Q: What does ωB97X-D3(BJ) give for gaseous SnF2I (name: difluoroiodotin)?
A: The zero point energy (ZPE) is 0.114 eV.

Task: estimate the ωB97X-D3(BJ) result for gaseous InMeBr (name: bromo(methyl)indium).
Answer: zero point energy (ZPE) 0.970 eV, lowest harmonic frequency 39 cm⁻¹ and highest vibrational frequency in the harmonic approximation 3198 cm⁻¹

Task: estimate the ωB97X-D3(BJ) result for gaseous AlH2(OtBu) (name: (tert-butoxo)dihydridoaluminium).
Answer: zero point energy (ZPE) 3.819 eV

Q: What does ωB97X-D3(BJ) give for gaseous MoCl3(OMe) (name: trichloro(methoxo)molybdenum)?
A: The zero point energy (ZPE) is 1.248 eV.